Computed values

crystal, case, functional, calculated band-gap energy [eV]
GaTe, "sheet, two layers, turned 180°, Te over Ga", DFT-LDA, 0.7